Simulation summary

With r2SCAN meta-GGA, we obtain for the 48 Zn atoms in amorphous Ga-Zn oxide (Ga:Zn = 1:2) (defect-free, quenched sample 4) (remark: such values missed their lab check; a learned potential made the glass) a mean absolute C_Q(⁶⁷Zn) (all sites) of 25.9 MHz, an average absolute nuclear quadrupole coupling constant (C_Q) of ⁶⁷Zn for the 4 sites with 3-fold oxygen coordination of 51.3 MHz, an average absolute nuclear quadrupole coupling constant (C_Q) of ⁶⁷Zn for the 36 sites with 4-fold oxygen coordination of 23.9 MHz and an average absolute nuclear quadrupole coupling constant (C_Q) of ⁶⁷Zn for the 8 sites with 5-fold oxygen coordination of 21.9 MHz.